Simulation summary

| crystal | case | functional | remark | specific resistance added to the clean boundary's [fΩ m²] | specific resistance [fΩ m²] | mean electron reflection probability [%] | Landauer conductance per area [×10¹⁵ S/m²] |
|---|---|---|---|---|---|---|---|
| interstitial C at the Σ3 (111)[1-10] symmetric tilt grain boundary in CsCl-type NiAl | 1.76 solute atoms per nm² | PBEsol + Landauer transport | the same calculation in r2SCAN missed its lab check on pure metals' clean boundaries; may not be converged | 0.235 | 0.914 | 49.8 | 0.5444 |
| Cu-doped Σ5 (310)[001] symmetric tilt grain boundary in bcc Mo | substitutional solute on the Mo site, 3.19 atoms nm⁻² | LAK + Landauer transport | the same calculation in r2SCAN missed its lab check on pure metals' clean boundaries; the solute changed the boundary's structure; may not be converged | 0.222 | 0.926 | 52.3 | 0.5648 |
| S at the Σ13 (431)[-111] symmetric tilt grain boundary in fcc Cu | substituting for Cu, 1.02 solute atoms per nm² | r2SCAN + Landauer transport | this method missed its lab check on pure metals' clean boundaries; may not be converged | 0.136 | 0.278 | 24.3 | 0.8755 |
| Cl at the (10-11)[1-210] symmetric tilt grain boundary in hcp Ru | substituting for Ru, 1.52 solute atoms per nm² | PBEsol + Landauer transport | the same calculation in r2SCAN missed its lab check on pure metals' clean boundaries; may not be converged | 0.17 | 0.454 | 42.3 | 0.9324 |